Simulation summary

## YHg in Pm-3m, (110) surface, 7.8 Å film
r2SCAN results
work function: 3.7 eV

## TaNbRu2 in P2/m, (100) surface, 4.5 Å film
r2SCAN results
remark: doubtful: it includes the strain energy of another functional's geometry
surface energy: 2.2 J/m²

## hexagonal Sr₃CrN₃ in P6₃/m, no. 176, (0001) facet, 10.5 Å thick layer
PBEsol results
remark: doubtful
electron affinity: 2.3 eV

## Sc4InN5 in I4/mmm
r2SCAN results
energy of formation: -1.7 eV per atom

## L21-TiNi₂Al, (110) facet, 6.3 Å thick layer
PBEsol results
density of states within about 0.2 eV of the Fermi level: 0.632 states/eV per atom

## triclinic Pd₅Pt₃Se₈ in P1, no. 1
r2SCAN results
remark: doubtful: it includes the strain energy of another functional's geometry
energy of mixing from PdSe and PtSe in the P42/m structure: -2.123 meV/atom

## rhombohedral TiCoGe₂Si₂ in R3m, no. 160, neutral interstitial titanium, 24-atom cell, μi = μi(pure element)
PBE results
defect formation energy: 0.4 eV

## cubic Co₃Fe in Pm3̄m, no. 221, (111) facet, 6.0 Å thick layer
LDA (VWN) results
density of states within about 0.2 eV of the Fermi level: 1.113 states/eV per atom
spin polarisation near the Fermi level: -47.65 %
largest spin moment on one atom: 2.624 μB

## monoclinic RuIr in C2/m, no. 12, (100) facet, 8.8 Å thick layer
PBEsol results
surface energy: 2.8 J/m²

## monoclinic ordered Sn₁.₅Ge₀.₅HfN₄ in Pm, no. 6
PW91 results
calculated band gap: 0.7 eV

## Cs4CdPb3Br12 in Im-3m
PET-OMat-S (machine-learned potential) results
energy of formation: -1.4 eV per atom

## Cu, film, in (110) orientation,, approximately 9 Å thick, with Ni on the outermost Cu sites
PBEsol results
spin polarisation near the Fermi level: -49.12 %
largest spin moment on one atom: 0.338 μB

## orthorhombic InAl₂P₃ in Imm2, no. 44, (100) facet, 4.0 Å thick layer
HSE06@PBE results
calculated smallest direct gap: 3.067 eV

## orthorhombic HfWO₄ in Cmmm, no. 65, (010) facet, 10.4 Å thick layer
r2SCAN results
work function: 3.0 eV

## C54 TiGe₂
PET-MAD-S 1.6 (machine-learned potential) results
energy of formation: -0.4 eV per atom

## rock-salt ScN in Fm-3m, neutral Sc vacancy, 32-atom cell, N-rich
SevenNet-0 (machine-learned potential) results
defect formation energy: 4.0 eV